DFT results

Within DFT (PBE), CuZn2O3 in P3m1, #156 (P3m1 order with 17% unlike pairs) is found to have a density of states within about 0.4 eV of the Fermi level of 0.393 states/eV per atom, a spin polarisation near the Fermi level of -30.49 % and an energy relative to the P3m1 order with 33% unlike pairs of -13.47 meV/atom. Within BLYP, RuIrNi2Si8 in P4/mmm is found to have a density of states within about 0.4 eV of the Fermi level of 0.286 states/eV per atom. Within r2SCAN meta-GGA, HfZrTiN3 in C2/m, #12 is found to have a density of states within about 0.4 eV of the Fermi level of 0.372 states/eV per atom and an energy relative to the Imm2 order of 2.219 meV/atom. Within revTPSS, Ag12Sn3Sb in Pmm2, #25 (-4.5% uniaxial strain along [100]) is found to have a density of states within about 0.4 eV of the Fermi level of 0.257 states/eV per atom. Mo3ReS8 in P-6m2, #187 (at 1.5 GPa) was studied in rev-vdW-DF2, where its density of states within about 0.4 eV of the Fermi level equals 0.252 states/eV per atom. Within DFT (PBEsol), Ti3W3Ru7 in R3m (-1.2% biaxial strain in the (0001) plane) is found to have a density of states within about 0.4 eV of the Fermi level of 1.171 states/eV per atom, an energy relative to the unstrained cell of 6.519 meV/atom and a mean in-plane stress, positive in tension of -5.731 GPa. SnW2MoS8 in P3m1, #156 (-2% uniaxial strain along [11-20]) was studied in rev-vdW-DF2, where its density of states within about 0.4 eV of the Fermi level equals 0.081 states/eV per atom. Within r2SCAN meta-GGA, Nb3VC3Si in P3m1, #156 (-1% uniaxial strain along [1-100]) is found to have a density of states within about 0.4 eV of the Fermi level of 0.476 states/eV per atom, an energy relative to the unstrained cell of 1.052 meV/atom and a uniaxial stress, positive in tension of -2.834 GPa. rocksalt GdS (-3% biaxial strain in the (11-20) plane) was studied in DFT (PBEsol), where its density of states within about 0.4 eV of the Fermi level equals 0.740 states/eV per atom, its largest spin moment on one atom equals 6.726 μB, its energy relative to the unstrained cell equals 23.28 meV/atom and its mean in-plane stress, positive in tension equals -6.007 GPa. Within DFT (PBEsol), NbCoAl2 in P4/mmm, #123 (spins ferromagnetic) is found to have a density of states within about 0.4 eV of the Fermi level of 0.788 states/eV per atom, a spin polarisation near the Fermi level of -12.53 % and a largest spin moment on one atom of 0.417 μB. Within r2SCAN meta-GGA, ordered Zr0.75Ti0.25Zn2 in R3m, #160 is found to have a density of states within about 0.4 eV of the Fermi level of 0.968 states/eV per atom. Within DFT (PBEsol), Fe2Pt3 in R-3m, #166 (no spin) is found to have a density of states within about 0.4 eV of the Fermi level of 1.469 states/eV per atom.